Computed values

formula, symmetry, case, functional, remark, result
Cu2ZnGeS4, "I-4, no. 82", keeping the Cu2ZnSnS4 lattice, DFT-r2SCAN, -, average nearest-neighbor distance ⟨dNN⟩ 2.319 Å; ⟨d⟩ from the Ge site to its 4 NNs 2.293 Å
cinnabar (HgS), -, under +1.5% shear between [0001] and [1-100], HSE06+D3, -, average nearest-neighbor distance ⟨dNN⟩ 2.365 Å; smallest first-neighbour distance of sulfur 2.362 Å; maximum first-shell bond length around sulfur 2.369 Å
SrBiPO6, "P312, no. 149", keeping the BaBiPO6 lattice, DFT-r2SCAN, -, average nearest-neighbor distance ⟨dNN⟩ 1.890 Å; ⟨d⟩ from the Sr site to its 6 NNs 2.672 Å
Ti3Cu2Zn, "P4/mmm, no. 123", keeping the Sc3Cu2Zn lattice, DFT-r2SCAN, -, average nearest-neighbor distance ⟨dNN⟩ 2.811 Å; Ti-site bond distance averaged over the first neighbor shell 2.985 Å
Ti2NP, "R3m, no. 160", keeping the Ti2NAs lattice, DFT-r2SCAN, -, average nearest-neighbor distance ⟨dNN⟩ 2.256 Å; ⟨d⟩ from the P site to its 6 NNs 2.550 Å
Hf2VW, "Fm-3m, no. 225", -, DFT-r2SCAN, doubtful, average nearest-neighbor distance ⟨dNN⟩ 2.885 Å; unit-cell edge length a 6.662 Å; ⟨d⟩ from the Hf site to its 8 NNs 2.885 Å
TaNbSiC3, P3m1, on the lattice of TaCrSiC3, DFT-r2SCAN, -, average nearest-neighbor distance ⟨dNN⟩ 1.945 Å; ⟨d⟩ from the Nb site to its 4 NNs 2.034 Å
Ga3AlBP5, Imm2, on the lattice of Ga3AlBAs5, DFT-r2SCAN, -, average nearest-neighbor distance ⟨dNN⟩ 2.365 Å; ⟨d⟩ from the P site to its 4 NNs 2.387 Å